DFT results

Compound  Space group  Case  Functional  Remark  Theoretical E$_{gap}$ [eV]  experiment
InTi$_2$ScC  P4/mmm, no. 123  -  HISS+SOC  -  0.00  -
BiSb3S6  Cm  at 0.5 GPa  rVV10  -  0.49  -
Pt$_2$Rb$_3$KH$_4$  P-4m2, no. 115  -  ωB97X  -  6.80  -
zinc metagermanate  R-3, no. 148  at the lattice parameters of ZnHfO$_3$  HSE06 hybrid DFT  -  2.66  -
SnZrGe2O7  C2  -  DFT-LDA  -  2.95  -
Au3VS3Se  R3m  -  LDA+U  -  0.49  -
V$_2$NbHfN$_4$  P3m1, no. 156  -  HSE06 hybrid DFT  -  0.00  -
B$_3$P$_2$Sb  P-4m2, no. 115  -  SCAN  -  0.38  -
wurtzite aluminum arsenide  P6$_3$mc, no. 186  at a pressure of 2 GPa  DFT-LDA  -  1.62  AlAs (F-43m) at ambient pressure: band gap = 2.16 eV (approximate)
InNbO4  F-43m  -  DD-RSH-CAM  -  8.98  -
In2Ga5P3As4  R3m  on the lattice of In2Al5P3As4  HSE06 hybrid DFT  -  0.99  -
BaB$_2$SnO$_6$  R-3, no. 148  -  HSE06 hybrid DFT  -  5.72  -
PdIrV  P6$_3$/mmc, no. 194  at the lattice parameters of VIrCo  HSE06 hybrid DFT  -  0.00  -
AgMgLa  I4/mmm, no. 139  -  HSE06 hybrid DFT  -  0.00  -
AgBa$_2$Sb  Fm-3m, no. 225  -  DFT-LDA  doubtful: the gap is so narrow that the bands may be crossed or inverted  0.12  -
Sr6GeO8  Fm-3m  -  HSE06 hybrid DFT  -  3.16  -
ordered Mg$_{0.75}$Hg$_{0.25}$Te  P-43m, no. 215  -  DFT-LDA  -  1.23  -
SnZrO$_4$  C2/c, no. 15  -  HLE17  -  3.78  -
GaInBP$_3$  P3m1, no. 156  -  MN15  -  2.53  -
CaMgAgY  F-43m  +2.4% uniaxial strain along [110]  DFT-LDA  -  0.00  -
Zn$_2$MgS$_3$  I-4m2, no. 119  at a pressure of 2 GPa  B1WC  -  3.60  -
B$_5$N$_2$As$_3$  R3m, no. 160  at a pressure of 3 GPa  HSE03  doubtful  0.23  -
SnGe$_2$SiS$_8$  P-4, no. 81  at the lattice parameters of SnGe$_2$SiSe$_8$  sX-LDA  -  2.90  -
Bi$_2$Mn$_2$Ca  P-3m1, no. 164  -  WC  not the ground state  0.00  -